DFT results

Crystal & Case & Method & Remark & Log10 of the rate of crossing the barrier in s⁻¹ (from the gas at 1 Torr, per free site, 400 °C) & Log10 of the rate of crossing the barrier in s⁻¹ (from the gas at 1 Torr, per free site, 600 °C) & Log10 of the rate of crossing the barrier in s⁻¹ (from the gas at 1 Torr, per free site, 800 °C) & Log10 of the rate of crossing the barrier in s⁻¹ (from the gas at 1 Torr, per free site, 1000 °C) \\
\hline
bare silicon (001) wafer surface, 2×1 reconstructed & reaction SiHCl3(g) → SiCl3* + H* (dissociative adsorption) at the two atoms of one dimer (bare Si and bare Si), 2.36 nm² supercell & transition-state theory on RPBE//r2SCAN+rVV10 & r2SCAN+rVV10 missed its lab check on barriers & -3.7 & -2.5 & -1.7 & -1.1 \\